solid Zr(C5H5)2(CH6B)Cl (CH6B has SMILES [BH3-]C) (molecular crystal in the P21/c structure, primitive cell of 8 formula units) was studied in r2SCAN+rVV10//rev-vdW-DF2 (remark: the same calculation in rev-vdW-DF2 missed its lab check on differences between like compounds), where its energy of sublimation in the static-lattice approximation equals 119.3 kJ/mol and its ΔH_sub(298 K) estimated as ΔE_static − 2RT equals 114.3 kJ/mol.

Within r2SCAN+rVV10//rev-vdW-DF2, solid Hf(C12H28N2Si2)2 (C12H28N2Si2 has SMILES C[Si](C)(C)[N-]C1CCCCC1[N-][Si](C)(C)C) (molecular crystal, sp. gr. P31, primitive cell with 3 formula units, hypothetical packing borrowed from the Zr analogue) (remark: the same calculation in rev-vdW-DF2 missed its lab check on differences between like compounds) is found to have an energy of sublimation in the static-lattice approximation of 146.0 kJ/mol and a ΔH_sub(298 K) estimated as ΔE_static − 2RT of 141.1 kJ/mol.

the sublimation 1/2 Ti2(C7H17N2O)4O2(s) → TiC14H34N4O3(g) (C7H17N2O has SMILES CN(C)CC([O-])CN(C)C) (molecular crystal, space group C2/c, 2 formula units per primitive cell, an ordered model of a disordered crystal) was studied in r2SCAN-D4//rev-vdW-DF2 (remark: the same calculation in rev-vdW-DF2 missed its lab check on differences between like compounds), where its energy of sublimation in the static-lattice approximation equals 204.8 kJ/mol and its ΔH_sub(298 K) estimated as ΔE_static − 2RT equals 199.8 kJ/mol.

solid Os(C14H20Si2) (C14H20Si2 has SMILES C[Si](C)(c1ccc[cH-]1)[Si](C)(C)[c-]1cccc1) (molecular crystal, space group P21/c, 4 formula units per primitive cell) was studied in PBE0-D4//rev-vdW-DF2 (remark: the same calculation in rev-vdW-DF2 missed its lab check on differences between like compounds), where its energy of sublimation in the static-lattice approximation equals 108.3 kJ/mol, its ΔH_sub(298 K) estimated as ΔE_static − 2RT equals 103.3 kJ/mol and its D4 dispersion correction to the static sublimation energy equals 118.6 kJ/mol.

the sublimation V2(OiPr)8(s) → V2(OiPr)8(g) (molecular solid, P-1, 1 f.u. per primitive cell) was studied in rev-vdW-DF2 (remark: this method missed its lab check on differences between like compounds; this functional's sublimation energies depend on the pseudopotentials), where its energy of sublimation in the static-lattice approximation equals 148.7 kJ/mol, its enthalpy change on sublimation at 298 K equals 146.2 kJ/mol, its E_coh (relative to isolated molecules at the in-crystal geometry) equals 153.8 kJ/mol and its single-molecule energy change on optimisation in vacuo from the solid-state geometry equals -5.1 kJ/mol.

Within rev-vdW-DF2, solid Ta(C15H28N3)2(C3H9NSi)(NMe2) (C15H28N3 has SMILES CN(C)C(=NC1CCCCC1)[N-]C1CCCCC1, C3H9NSi has SMILES C[Si](C)(C)[N-2]) (molecular crystal, space group P21/c, 4 formula units per primitive cell) (remark: this method missed its lab check on differences between like compounds; this functional's sublimation energies depend on the pseudopotentials) is found to have an energy of sublimation in the static-lattice approximation of 190.1 kJ/mol, a ΔH_sub(298 K) estimated as ΔE_static − 2RT of 185.2 kJ/mol, an E_coh (relative to isolated molecules at the in-crystal geometry) of 201.9 kJ/mol and a single-molecule energy change on optimisation in vacuo from the solid-state geometry of -11.7 kJ/mol.

solid In(iPr-guan)2Cl (hypothetical molecular crystal, P21/c, primitive cell containing 4 f.u., structure prototype: the Al analog) was studied in PBE0-D4//rev-vdW-DF2 (remark: the same calculation in rev-vdW-DF2 missed its lab check on differences between like compounds), where its energy of sublimation in the static-lattice approximation equals 116.8 kJ/mol, its ΔH_sub(298 K) estimated as ΔE_static − 2RT equals 111.8 kJ/mol and its D4 dispersion correction to the static sublimation energy equals 127.7 kJ/mol.

solid Nb2Sr(dmae)2(C2H6O)2(OEt)10 (C2H6O has SMILES CCO) (molecular crystal, space group Pbcn, 4 formula units per primitive cell, an ordered model of a disordered crystal) was studied in r2SCAN+rVV10//rev-vdW-DF2 (remark: the same calculation in rev-vdW-DF2 missed its lab check on differences between like compounds), where its energy of sublimation in the static-lattice approximation equals 196.7 kJ/mol and its ΔH_sub(298 K) estimated as ΔE_static − 2RT equals 191.7 kJ/mol.

Within r2SCAN+rVV10//rev-vdW-DF2, solid Ru(C15H19)2 (C15H19 has SMILES CC(C)c1c[c-](C(C)C)c2ccccc12) (hypothetical molecular crystal, P21/c, primitive cell containing 4 f.u., structure prototype: the Fe analog) (remark: the same calculation in rev-vdW-DF2 missed its lab check on differences between like compounds) is found to have an energy of sublimation in the static-lattice approximation of 154.0 kJ/mol and a ΔH_sub(298 K) estimated as ΔE_static − 2RT of 149.1 kJ/mol.

Within r2SCAN+rVV10//rev-vdW-DF2, the sublimation Ti2(C8H14NO2)2(OiPr)6(s) → Ti2(C8H14NO2)2(OiPr)6(g) (C8H14NO2 has SMILES COCCN=C(C)C=C(C)[O-]) (P-1 molecular crystal, 1 f.u. per primitive unit cell, hypothetical packing using the Zr analogue as template) (remark: the same calculation in rev-vdW-DF2 missed its lab check on differences between like compounds) is found to have an energy of sublimation in the static-lattice approximation of 199.8 kJ/mol and an enthalpy change on sublimation at 298 K of 197.6 kJ/mol.

Within r2SCAN-D4//rev-vdW-DF2, solid Fe(C10H14O2)(CO)3 (C10H14O2 has SMILES CCCC(=O)OC1=CC=CCC1) (molecular crystal in the P21/c structure, primitive cell of 4 formula units) (remark: the same calculation in rev-vdW-DF2 missed its lab check on differences between like compounds) is found to have an energy of sublimation in the static-lattice approximation of 101.3 kJ/mol, an enthalpy change on sublimation at 298 K of 96.0 kJ/mol and a D4 dispersion correction to the static sublimation energy of 62.1 kJ/mol.

Within rev-vdW-DF2, solid Ba(thd)2(thf)4 (molecular crystal in the C2/c structure, primitive cell of 2 formula units) (remark: this method missed its lab check on differences between like compounds; this functional's sublimation energies depend on the pseudopotentials) is found to have an energy of sublimation in the static-lattice approximation of 196.1 kJ/mol, a ΔH_sub(298 K) estimated as ΔE_static − 2RT of 191.2 kJ/mol, an E_coh (relative to isolated molecules at the in-crystal geometry) of 216.7 kJ/mol and a single-molecule energy change on optimisation in vacuo from the solid-state geometry of -20.5 kJ/mol.

solid Fe(C9H11O)(C5H5) (C9H11O has SMILES CCCC([O-])=C1C=CC=C1) (crystalline molecular solid of P212121 symmetry, 4 formula units per primitive unit cell) was studied in r2SCAN+rVV10//rev-vdW-DF2 (remark: the same calculation in rev-vdW-DF2 missed its lab check on differences between like compounds), where its energy of sublimation in the static-lattice approximation equals 120.3 kJ/mol and its enthalpy change on sublimation at 298 K equals 115.1 kJ/mol.

Within PBE0-D4//rev-vdW-DF2, solid Rh(C9H15O2)3 (C9H15O2 has SMILES CCCCC(C(C)=O)=C(C)[O-]) (hypothetical molecular crystal, P-1, primitive cell containing 2 f.u., structure prototype: the Co analog) (remark: the same calculation in rev-vdW-DF2 missed its lab check on differences between like compounds) is found to have an energy of sublimation in the static-lattice approximation of 173.5 kJ/mol, a ΔH_sub(298 K) estimated as ΔE_static − 2RT of 168.6 kJ/mol and a D4 dispersion correction to the static sublimation energy of 202.1 kJ/mol.

Within r2SCAN+rVV10//rev-vdW-DF2, the sublimation Ag4(C10H17N2)4(s) → Ag4(C10H17N2)4(g) (C10H17N2 has SMILES CC1(C)CC2CC(C)(C)[N-]C2=N1) (molecular crystal, space group Fddd, 2 formula units per primitive cell, an ordered model of a disordered crystal) (remark: the same calculation in rev-vdW-DF2 missed its lab check on differences between like compounds) is found to have an energy of sublimation in the static-lattice approximation of 236.7 kJ/mol and an enthalpy change on sublimation at 298 K of 232.4 kJ/mol.

Within PBE0-D4//rev-vdW-DF2, the sublimation 1/2 Ga2(NHtBu)2(NMe2)4(s) → GaC8H22N3(g) (molecular crystal, space group P21/c, 2 formula units per primitive cell, hypothetical packing copied from the Al analogue) (remark: the same calculation in rev-vdW-DF2 missed its lab check on differences between like compounds) is found to have an energy of sublimation in the static-lattice approximation of 160.1 kJ/mol and a ΔH_sub(298 K) estimated as ΔE_static − 2RT of 155.1 kJ/mol.